Simulation summary

Task: estimate the ωB97M-V/C-PCM//B3LYP-D4 with no outer waters result for the aqueous equilibrium [CrO3F]⁻ + HF ⇌ [CrO2F2(OH)]⁻ (remark: not checked against measurements, and ωB97M-V/SMD's mean absolute error on binding constants is 8.1 log units).
Answer: decimal logarithm of the equilibrium constant K at 25 °C -11.1

Task: estimate the DD-RSH-CAM result for a W substitutional on Cd in cadmoselite (CdSe) (remark: a further charge may be stable).
Answer: highest stable charge state 2 e and lowest value of q among the stable charge states 0.00 e